{"formula": "Ni₅Cu₄", "sg": "I4/mmm", "case": "neutral vacant Cu site (Va_Cu), 27-atom simulation cell, Ni-rich chemical potentials", "xc": "r²SCAN", "formation energy E_f [eV]": 1.6}
{"formula": "In₇PbO₁₂", "sg": "P1", "case": "closely spaced dopants", "xc": "GGA-PBEsol", "remark": "doubtful: the reference from which the result counts may be unsound", "defect–defect interaction energy (negative if attractive) [eV]": -0.171}
{"formula": "ordered In₀.₂₅Ga₀.₇₅As₀.₇₅Sb₀.₂₅", "sg": "Pm", "case": "Te substituting for As (Te_As) (next to 3 Ga and 1 In), on 1 of 12 sublattice sites", "xc": "r²SCAN", "lattice parameter a [Å]": 6.854, "unit-cell parameter b [Å]": 4.192, "lattice parameter c [Å]": 7.310, "mean distance between the dopant and its 4 nearest neighbours [Å]": 2.810, "atomic volume change ΔΩ/Ω0 [%]": 2.110}
{"formula": "SrTeH₆", "sg": "C2/m", "xc": "DFT-LDA", "remark": "doubtful", "directionally averaged hole effective mass (harmonic mean) [m0]": 0.375}
{"formula": "FeCoPd₄Ni₅", "sg": "Cm", "xc": "r2SCAN+rVV10", "electronic density of states near the Fermi level (within about 0.4 eV) [states/eV per atom]": 0.840, "near-EF spin polarization [%]": -66.30, "largest on-site spin moment [μ_B]": 3.276}
{"formula": "InGa4As2Sb3", "sg": "I-4m2", "xc": "r2SCAN+rVV10", "average volume per atom [Å³/atom]": 27}
{"formula": "NaH(001)", "sg": "Fm3̄m", "case": "t_film = 9.6 Å", "xc": "r²SCAN", "EA [eV]": 0.6}
{"formula": "IrPdGe2", "sg": "Pmn21", "case": "neutral Ge-on-Pd antisite, 32-atom cell", "xc": "r2SCAN+SOC", "electronic density of states near the Fermi level (within about 0.4 eV) [states/eV per atom]": 0.262}